[r2SCAN] Br3KMg (space group Pnma, orthorhombic): mean atomic volume = 29 Å3/atom
[r2SCAN+rVV10] BrCaFeO2 (space group P4mm, tetragonal): maximum atomic magnetic moment μ_max = 3.60 Bohr magnetons, net magnetization = 0.00 T, energy gain of the FM state over the most stable alternative spin configuration = -301 meV per magnetic atom
[r2SCAN] Cu2S2Sr (space group Fmmm, orthorhombic): enthalpy of formation = -1.0 eV atom⁻¹
[r2SCAN] Li3La3Tl2In (space group P-6): net spin moment = 0.0 μ_B/atom
[r2SCAN] H4Na2Zn (space group P-421c, tetragonal): mean atomic volume = 15 Å3/atom
[r2SCAN] Mn2CoGa (space group R-3m): enthalpy of formation = -0.1 eV atom⁻¹
[derived from G0W0 with the Bethe-Salpeter equation (from r2SCAN)] BrH2Y (space group P21/m, monoclinic): theoretical distance of the optical gap E_opt from 4.4 eV = 0.36 eV
[PBE] LuNaTe2 (space group Fd-3m, cubic): theoretical smallest direct band-gap energy E_g,dir = 1.30 eV